Computed values

Within r2SCAN, Na$_2$TcF$_7$ in #15 is found to have a conduction-band density-of-states effective mass of 37 m_e, an effective density of states for electrons at room temperature of 5.7e+21 cm⁻³, a CB1–CB2 separation within the CBM spin channel of 0.01 eV, a m$_h$ of 27 m_e, a density of states effective mass of holes of 20 m_e and an effective density of states at the valence band edge at room temperature of 2.2e+21 cm⁻³.
RhSnSbO$_6$ in #102 was studied in r2SCAN, where its conduction-band density-of-states effective mass equals 0.54 m_e, its effective density of states for electrons at room temperature equals 9.9e+18 cm⁻³, its spacing of the two lowest CBs equals 0.14 eV, its m$_h$ equals 7.7 m_e, its density of states effective mass of holes equals 9.9 m_e and its effective density of states at the valence band edge at room temperature equals 7.8e+20 cm⁻³.
Rb$_2$YbMgSb$_2$ in #115 was studied in r2SCAN+rVV10, where its conduction-band density-of-states effective mass equals 0.36 m_e, its effective density of states for electrons at room temperature equals 5.4e+18 cm⁻³, its spacing of the two lowest CBs equals 0.31 eV and its energy separation between the two highest valence bands equals 0.00 eV.
CdFe$_2$I$_6$Cl$_2$ in #147 was studied in r2SCAN+U+rVV10, where its conduction-band density-of-states effective mass equals 4.6 m_e, its effective density of states for electrons at room temperature equals 2.5e+20 cm⁻³, its CB1–CB2 separation within the CBM spin channel equals 0.01 eV, its m$_h$ equals 2.9 m_e, its density of states effective mass of holes equals 3.9 m_e and its effective density of states at the valence band edge at room temperature equals 1.9e+20 cm⁻³.